compound	symmetry	system	method	remark	result
amorphous In-Ga-Zn oxide (In:Ga:Zn = 5:1:6)	-	In atom (bonded to 5 O; 3.31 Å from the defect) at interstitial H (charge +1; as a hydroxyl; nearest metals Ga at 2.6 Å, In at 2.7 Å, In at 2.8 Å, In at 2.9 Å and Zn at 3.3 Å)	LAK on r2SCAN geometries	such values missed their lab check, which had only other elements; a learned potential made the glass	C_Q(¹¹⁵In) 266 MHz
2H-MoS2 (P63/mmc) with Se on 6.25% of the S sites (2.3×10²¹ cm⁻³)	-	bulk layered crystal, periodic array of neutral dopants, at the undoped r2SCAN+rVV10 lattice, no spin-orbit coupling	r2SCAN on r2SCAN+rVV10 geometries	not checked against measurements	energy of the conduction valley at K relative to the band edge in the undoped host 0.064 eV; variation with doping of Ec,K − E_CBM 0.059 eV
SiH3CH3_ad → CH3_ad + SiH3_ad on Br-precovered NbSi2(10-12) (Si-term., 6.5 Br_ad/nm²)	-	simulation cell of 1.53 nm² in the surface plane	harmonic transition-state theory on optB88-vdW//rev-vdW-DF2	the same calculation in rev-vdW-DF2 missed its lab check on clean surfaces' barriers; the surface itself rearranges; an adsorbed state may be short-lived; the layer rearranges into a higher form than its reference, and a lower one may exist	log10(kf/s⁻¹) at 200 °C -9.1; log10(kf/s⁻¹) at 300 °C -5.7; log10(kf/s⁻¹) at 400 °C -3.4
lone Mo adatom on stepped Mg(0001) at the B step (triangular microfacet)	-	-	transition-state theory on PBEsol with r2SCAN+rVV10's prefactor	the same calculation in r2SCAN+rVV10 missed its lab check on barriers; the adatom is metastable, as it's lower once it enters or rearranges the surface; functionals disagree on its spin	hop frequency per pathway for crossing the descending step at 25 °C 1900 s⁻¹; hop frequency per pathway for crossing the descending step at 100 °C 120000 s⁻¹; hop frequency per pathway for crossing the descending step at 250 °C 1.4e+07 s⁻¹; hop frequency per pathway for crossing the descending step at 400 °C 1.9e+08 s⁻¹
bulk SnF4	I4/mmm	etch reaction SnF4(s) + 2 H(Me2amd)(g) → SnF2(Me2amd)2(g) + 2 HF(g) (Me2amd = N,N'-dimethylacetamidinate)	ωB97M-V//r2SCAN+rVV10	only r2SCAN+rVV10 has a lab check's verdict	overall ΔE per removed atom 1.22 eV
Ni2Al3	P-3m1	Ca migration by the vacancy mechanism, on Ni's site, paired with a vacancy of Ni	RPBE on r2SCAN geometries	the same calculation in r2SCAN missed its lab check; an upper bound	diffusion activation energy at constant vacancy concentration 0.67 eV
hydroxyl-terminated wurtzite ZnO(0001) with bridging OH at a surface density of 5.6 nm⁻²	-	surface Zn atom (bonded to 4 O; 1.3 Å below the adsorbate-free surface's top heavy atom; one of 2 alike) beside the adsorbed product of the step O-H* + Ti(OiPr)4 → O-Ti(OiPr)3* + iPrOH, 0.92 nm⁻² coverage	PBEsol ΔSCF on r2SCAN+rVV10 geometries	its lab check passed, but had no case like this; the slab has an unscreened polarization field; the slab's own field lowers the top's lines by roughly 0.2 eV against the substrate's; the product may have lower forms	Zn 2p3/2 core-level shift with respect to the substrate line 0.47 eV
Ru-for-Ni substitution at the (011) twin interface in MnP-type NiSi	-	substitutional at the most compressed Ni site, one solute per 0.66 nm²	r2SCAN	not checked against measurements	segregation energy from substitutional solution in the NiSi bulk (negative when the solute is bound) 0.01 eV
reaction Ru(MeCp)2* → Ru(MeCp)* + (MeCp)* on Ru(0001) precovered with 7.5 NH per nm²	-	simulation cell of 1.59 nm² in the surface plane	harmonic transition-state theory on r2SCAN+rVV10//rev-vdW-DF2	the same calculation in rev-vdW-DF2 missed its lab check on clean surfaces' barriers; the layer has a lower arrangement that the search missed; DFT didn't follow the whole path; may be too fast, as any rise to the separated fragments isn't counted	log10(kf/s⁻¹) at 200 °C -5.4; log10(kf/s⁻¹) at 300 °C -2.2; log10(kf/s⁻¹) at 400 °C 0.1; log10 of the reactive uptake coefficient at 300 °C, excluding site blocking by the layer -9.5
bare cubic TaN(100), distorted	-	Cl atom (bonded to Mo, and to Ta of the surface; Cl-Mo 2.44 Å, Cl-surface Ta 2.41 Å; one of 2 alike) of intact adsorbed MoCl5, coverage 0.65 per nm²	PBEsol ΔSCF on r2SCAN+rVV10 geometries	not checked against measurements; the thin slab distorts; the surface is metastable, as it has a lower form; may be in another magnetic state; the slab is probably too thin, so it may be 0.4 eV off	ΔBE(Cl 2p3/2) vs. Cl bonded to H in HCl(g) (adsorbate-free surface work function Φ added) -4.61 eV
amorphous In-Ga-Zn oxide (In:Ga:Zn = 3:2:1)	-	O atom (bonded to 3 In and 1 Zn at 2.04 to 2.23 Å), defect-free, quenched sample 6	LAK on r2SCAN geometries	such values missed their lab check; a learned potential made the glass	¹⁷O quadrupolar coupling constant C_Q -2.05 MHz
cubic yttrium oxide	-	antimony replacing yttrium, yttrium site having 6 oxygen neighbours, mean distance 2.28 Å, excess of spin-up over spin-down worth 1 μB at charge -3 and 0 μB at charge -4	HISS + one-dimensional multiphonon theory with HSE06 coupling	it has rearranged away from the named sites; one charge is never the lowest (negative U); the same atoms are lower as another defect; the repulsion is overstated; such values missed their lab check badly, and real capture can be far faster	direct MPE electron capture cross section at 300 K (initial charge -3) 1.8e-20 cm²
lithium interstitial in amorphous Ru37Ta37N26	-	optimized from starting points in the largest free-volume pockets, avg. over sites	r2SCAN	this method missed its lab check; a learned potential made the glass; single hops understate the barrier to diffusion	migration barrier of the lowest-energy single hop, relative to its starting site 0.91 eV; E_sol at the saddle point of the easiest hop, referenced to bulk Li 0.68 eV
O vacancy with added H and F near the interface of monoclinic HfO2(001) on amorphous SiO2	-	d = 0.2 Å from interface 1 into m-HfO2	HISS	one site in one model; a metastable level in HSE06; the same calculation in HSE06 missed its lab check	trap energy above the monoclinic HfO2 valence band, +1/0 transition 2.06 eV
amorphous Ga-Zn oxide (Ga:Zn = 1:5)	-	O atom (neighbours Ga at 1.89 Å (which has 3 O), Zn at 1.94 Å (4 O), Zn at 2.08 Å (4 O), Zn at 2.18 Å (4 O); 3.07 Å from the defect) at an O vacancy holding one H (charge 0; as H on metal; the missing O was bonded to 2 Ga and 1 Zn; nearest metals Ga at 1.8 Å, Ga at 1.8 Å, Zn at 1.9 Å, Zn at 3.3 Å and Zn at 3.4 Å)	r2SCAN	a learned potential made the glass; it may ionize in a larger cell; this form is never the stable one in HSE06	s-channel spin population in the atom's projector augmented-wave sphere 0.007 electrons; p-electron spin moment of the atom within its PAW sphere 0.051 electrons
amorphous-phase GeSe2	-	reaction Se-Se + H2S → Se-SH + H-Se of one molecule with one Se-Se bond, single Se–Se bond (2.34 Å) chosen for a low TS energy, attacked Se with 1 Se and 1 Ge neighbours, leaving Se with 1 Se and 1 Ge neighbours at an angle of 102° to the bond	PBE0-D3(BJ) on r2SCAN+rVV10 geometries	not checked against measurements; a learned potential made the glass	relative energy ΔE of the reactant complex (free gas + empty glass = 0) -0.35 eV